DFT results

PET-OMat-S (machine-learned potential) run on HfTi2InC (space group P4/mmm) finished: modulus of rigidity (Hill average) = 80.92 GPa, E_VRH = 204.0 GPa, C11 = 269.9 GPa, C12 = 87.53 GPa, C13 = 71.71 GPa, C33 = 276.5 GPa
PET-MAD-S 1.6 (machine-learned potential) run on monoclinic Ag₂Cu₃Al₂ intermetallic (space group No. 12) finished: average volume per atom = 13.9 Å³/atom
PET-OMAD-S (machine-learned potential) run on rhombohedral Y₂SiS (space group No. 166) finished: compression modulus = 73 GPa
DFT (PBEsol) run on orthorhombic CrCo₅ intermetallic (space group No. 65) (remark: doubtful) finished: formation energy = 0.04 eV atom⁻¹
r2SCAN meta-GGA run on rhombohedral PtAg intermetallic (space group No. 166), lattice parameters set to PtPd values finished: DOS within ~0.2 eV of EF = 0.350 states/eV per atom, mean Fermi speed = 9.294 10⁵ m/s
rMS-RPBEl run on rhombohedral MoGeO₂ (space group No. 166) (remark: doubtful) finished: DOS within ~0.2 eV of EF = 0.332 states/eV per atom
PET-OMat-S+D3(BJ) (machine-learned potential) run on RbAuC2 (space group P4/mmm), -3% uniaxial strain along [001] finished: average volume per atom = 25.5 Å³/atom
DFT-LDA run on rhombohedral In₃AlSb₂As₂ (space group No. 160) finished: DOS within ~0.2 eV of EF = 0.042 states/eV per atom
r2SCAN meta-GGA run on NiSn4 (space group I4/mmm), +1.2% biaxial strain in the (001) plane finished: DOS within ~0.2 eV of EF = 0.478 states/eV per atom, E_strained − E_unstrained = 3.246 meV/atom, average of the two in-plane principal stresses (tension taken as positive) = 1.673 GPa
PET-OMat-S (machine-learned potential) run on tetragonal SrLa₂Au intermetallic (space group No. 99) finished: formation energy = -0.37 eV atom⁻¹
DFT (PBEsol) run on trigonal NbV₃CN₃ (space group No. 156) finished: formation energy = -1.02 eV atom⁻¹
optB86b-vdW run on tetragonal PbSiGe₆ (space group No. 82) finished: DOS within ~0.2 eV of EF = 0.048 states/eV per atom